vdW-DF2 run on SO2 adsorbed on the clean Ru(0001) surface, 0.99 intact molecules per nm² finished: minimum S-Ru distance between adsorbate S and surface Ru = 2.46 angstrom
vdW-DF2 run on H2S/RuAl(110), clean surface, 1.00 intact molecules per nm² (remark: at best metastable, as a reacted form is lower in r2SCAN+rVV10) finished: minimum S-Ru distance between adsorbate S and surface Ru = 2.50 angstrom